r2SCAN+rVV10 run on TaZnPd6 in P-6m2 finished: density of states within about 0.2 eV of the Fermi level = 0.271 states/eV per atom
HSE06 run on hexagonal zirconium gallium phosphide Zr6GaP2 in P-62m finished: density of states within about 0.2 eV of the Fermi level = 0.216 states/eV per atom